Calculated properties

We ran PW91 on Cs3Bi2 (space group C2/c) and found that its electronic DOS in a window of about ±0.2 eV centered on the Fermi energy is 1.182 states/eV per atom.